compound; system; method; remark; result
pristine NiAl (110) facet; "surface Al atom (bonded to 6 Ni and 2 Al, and to O of the adsorbate; 0.2 Å above the adsorbate-free surface's top heavy atom) beside intact adsorbed hexafluoroacetylacetone (enol), surface coverage 1.08 nm⁻²"; r2SCAN ΔSCF on r2SCAN+rVV10 geometries; "its lab check passed, but had no case like this; its calibration, in a metal, may not carry over"; Al 2p3/2 binding energy (referenced to the Fermi level, calibrated to one measured line) 72.87 eV
amorphous InGaZnO4 with 6.9 OH per nm²; "Al atom (in AlClHO; bonded to O and Cl, and to 2 O of the surface) of the adsorbed product of the step O-AlMeCl* + H2O → O-AlCl(OH)* + CH4 (earlier: AlMe2Cl monomer binds at O-H and loses Me as CH4), coverage 0.86 per nm²"; HSE06 ΔSCF on r2SCAN+rVV10 geometries; "its lab check passed, but had no case like this; one small patch, and a learned potential made the glass; the surface is metastable, as it has a lower form; its calibration, in a metal, may not carry over; the product may have lower forms"; EB(Al 2p3/2) (adsorbate-free surface E_vac = 0, calibrated to one experimental line) 79.24 eV
bare RuAl(110); "surface Al atom (bonded to 6 Ru and 2 Al, and to O of the adsorbate; level with the adsorbate-free surface's top heavy atom) beside reacted MoO2Cl2 (split into Cl2MoO (on Al and Ru) and O (on Al and Ru)), coverage 1.00 per nm²"; r2SCAN ΔSCF on r2SCAN+rVV10 geometries; "its lab check passed, but had no case like this; its calibration, in a metal, may not carry over; other products may be lower"; Al 2p3/2 binding energy (referenced to the Fermi level, calibrated to one measured line) 72.06 eV
Al2O3 (amorphous, 7.2 surface OH per nm²); "surface Al atom (bonded to 4 O; 3.1 Å below the adsorbate-free surface's top heavy atom) beside reacted Mo(NMe2)4 (turned into C8H25MoN4 (with H from the slab, on O)), surface coverage 0.90 nm⁻²"; r2SCAN ΔSCF on r2SCAN+rVV10 geometries; "its lab check passed, but had no case like this; one small patch, and a learned potential made the glass; the surface is metastable, as it has a lower form; its calibration, in a metal, may not carry over; other products may be lower"; EB(Al 2p3/2) (adsorbate-free surface E_vac = 0, calibrated to one experimental line) 79.45 eV
dried amorphous SiO2, with strained, exposed Si and 1.4 free OH per nm²; "Al atom (in AlCl2; bonded to 2 Cl, and to 2 O of the surface) of reacted AlCl3 (split into AlCl2 (on O) and Cl (on Si)), coverage 0.69 per nm²"; PBEsol ΔSCF on r2SCAN+rVV10 geometries; "its lab check passed, but had no case like this; one small patch, and a learned potential made the glass; the surface is metastable, as it has a lower form; its calibration, in a metal, may not carry over; other products may be lower"; EB(Al 2p3/2) (adsorbate-free surface E_vac = 0, calibrated to one experimental line) 80.58 eV
pristine AlN (10-10) facet; "surface Al atom (bonded to 3 N, and to N of the adsorbate; 0.1 Å below the adsorbate-free surface's top heavy atom) beside intact adsorbed aniline, surface coverage 1.08 nm⁻²"; HSE06 ΔSCF on r2SCAN+rVV10 geometries; "its lab check passed, but had no case like this; its calibration, in a metal, may not carry over"; EB(Al 2p3/2) (adsorbate-free surface E_vac = 0, calibrated to one experimental line) 77.75 eV
bare Al(111) slab; "surface Al atom (bonded to 9 Al, and to O of the adsorbate; 0.2 Å above the adsorbate-free surface's top heavy atom) beside intact adsorbed H2O, surface coverage 0.91 nm⁻²"; r2SCAN ΔSCF on r2SCAN+rVV10 geometries; its lab check passed, but had no case like this; "Al 2p3/2 binding energy (referenced to the Fermi level, calibrated to one measured line) 73.17 eV; aluminum 2p3/2 core-electron binding energy shift (ΔCEBE) from the same level in the substrate 0.52 eV; initial-state contribution to the Al 2p3/2 core-level shift relative to the substrate peak 0.53 eV; relaxation contribution to the Al 2p3/2 chemical shift with respect to the substrate peak -0.01 eV"